GGA-PBEsol gives monoclinic Pd₂Rb₃KO₄ [Cm] a transverse speed of sound in a polycrystal of 2.086 km/s and an elastic Debye temperature of 269.8 K.
GGA-PBEsol predicts that orthorhombic AgLaBaS₃ [Cmcm] has a transverse speed of sound in a polycrystal of 1.650 km/s and an elastic Debye temperature of 189.0 K.
GGA-PBEsol gives triclinic PbIn₂CaI₃Br₃ [P1] a transverse speed of sound in a polycrystal of 1.012 km/s and an elastic Debye temperature of 100.4 K.
GGA-PBEsol gives hexagonal Cd₃Ti₄ [P6/mmm] a transverse speed of sound in a polycrystal of 2.678 km/s and an elastic Debye temperature of 339.8 K.
GGA-PBEsol gives triclinic Ir₂Co₂Sb₄TeSe₃ [P1] a transverse speed of sound in a polycrystal of 2.919 km/s and an elastic Debye temperature of 360.3 K.
GGA-PBEsol gives tetragonal AlInMn [P4₂/mmc] (remark: not the ground state) a transverse speed of sound in a polycrystal of 3.108 km/s and an elastic Debye temperature of 391.7 K.
MACE-MPA-0 (machine-learned potential) gives orthorhombic Pb₂SnZn₃Co₆ [Immm] a transverse speed of sound in a polycrystal of 2.068 km/s and an elastic Debye temperature of 286.6 K.
MACE-MPA-0 (machine-learned potential) gives orthorhombic Ni₄PtMn₃Fe [Imm2] (remark: not the ground state) a transverse speed of sound in a polycrystal of 2.809 km/s and an elastic Debye temperature of 402.1 K.
LDA gives tetragonal Ga₅P₄As [I4̄m2] a transverse speed of sound in a polycrystal of 3.467 km/s and an elastic Debye temperature of 420.4 K.
GGA-PBEsol gives monoclinic BiSrS₂Cl [C2/m] a transverse speed of sound in a polycrystal of 1.557 km/s and an elastic Debye temperature of 170.6 K.
GGA-PBEsol predicts that rhombohedral RuLaSrBaO₆ [R3] (remark: not the ground state) has a transverse speed of sound in a polycrystal of 2.585 km/s and an elastic Debye temperature of 351.6 K.
GGA-PBEsol predicts that triclinic AgCuSrSiSSe₃ [P1] has a transverse speed of sound in a polycrystal of 1.842 km/s and an elastic Debye temperature of 218.0 K.
GGA-PBEsol predicts that MgCdHgSe3 [Imm2] has a transverse speed of sound in a polycrystal of 1.603 km/s and an elastic Debye temperature of 177.8 K.
GGA-PBEsol gives rhombohedral CrMo₂TaO₆ [R3] (remark: doubtful) a transverse speed of sound in a polycrystal of 3.208 km/s and an elastic Debye temperature of 493.2 K.
GGA-PBEsol gives orthorhombic CuPtRuNb [Pmmm] a transverse speed of sound in a polycrystal of 2.917 km/s and an elastic Debye temperature of 401.4 K.
PET-OMat-S+D3(BJ) (machine-learned potential) predicts that monoclinic Ag₂KCs₃Sb₂ [Pm] has a transverse speed of sound in a polycrystal of 1.121 km/s and an elastic Debye temperature of 110.2 K.